Simulation summary

Within LDA, Al0.75Sc0.25N (wurtzite), Zr content 12.5% of cation sites, compensating cation vacancies 4.17% of cation sites (zero external stress, random alloy modelled by one Al28Sc12Zr6N48 SQS, no domain walls) (remark: not checked against measurements) is found to have an elastic stiffness coefficient c11 (Voigt notation) of 279 GPa, an elastic stiffness coefficient c12 (Voigt notation) of 166 GPa, an elastic stiffness coefficient c13 (Voigt notation) of 132 GPa, an elastic stiffness coefficient c33 (Voigt notation) of 179 GPa and an elastic stiffness coefficient c44 (Voigt notation) of 108 GPa.

polar orthorhombic (Pca21) Hf0.5Zr0.5O2 with Ge on 6.25% of the cation sites and uncompensated vacancies on 1.56% of the O sites (stress-free, one quasi-random Hf15Zr15Ge2O63 cell, single domain, axis 1 the long one and 3 along the polarization as counted from fluorite) was studied in HSE06 (remark: not checked against measurements), where its elastic stiffness coefficient c11 (Voigt notation) equals 318 GPa, its elastic stiffness coefficient c22 (Voigt notation) equals 380 GPa, its elastic stiffness coefficient c33 (Voigt notation) equals 372 GPa, its elastic stiffness coefficient c23 (Voigt notation) equals 123 GPa, its elastic stiffness coefficient c13 (Voigt notation) equals 88 GPa and its elastic stiffness coefficient c12 (Voigt notation) equals 121 GPa.